First-principles data

[PBEsol] Al2CO (space group P-6m2), neutral Al vacancy (next to 3 C and 2 O), 32-atom cell: total spin magnetic moment of the cell = 1 Bohr magnetons, largest single-site spin moment (m_max) = 0.135 Bohr magnetons